InP(110) (initially clean) + 0.7 HF(ads) per nm² (lateral cell area of 1.47 nm²) was studied in r2SCAN+rVV10 (remark: from a provisional projection), where its mean ICOHP of the intact back bonds to P before the modification (surface In bonded to 1 F of the added atoms) equals -4.89 eV and its mean ICOHP of the intact back bonds to P after the modification (surface In bonded to 1 F of the added atoms) equals -4.34 eV.